formula; case; functional; remark; result
wurtzite gallium(III) nitride; pair made of substitutional Mn on the Ga site and substitutional P on the N site, charge 0, spin 2, about C3v symmetry, nucleus: N with 3 Ga at 1.92 to 1.94 Å and 1 Mn at 1.99 Å, 1.99 Å from the atom with the most spin, mean of 3 alike; r2SCAN on HSE06 geometries; in a test radical the isotropic part was over 25% off the all-electron value; "a_iso(¹⁴N) 1.82 MHz; ¹⁴N anisotropic hyperfine constant b (A∥ = a + 2b) -0.37 MHz"
amorphous Ga-Zn oxide (Ga:Zn = 1:1); "Zn atom (bonded to 4 O; 3.84 Å from the defect) at an O vacancy holding one H (charge +1; as H on metal; the missing O was bonded to 2 Ga and 1 Zn; nearest metals Ga at 1.8 Å, Ga at 2.7 Å, Zn at 3.0 Å, Zn at 3.5 Å and Ga at 3.6 Å)"; LAK on r2SCAN geometries; "such values missed their lab check; a learned potential made the glass"; ⁶⁷Zn quadrupole coupling C_Q (eQV_zz/h) 19.7 MHz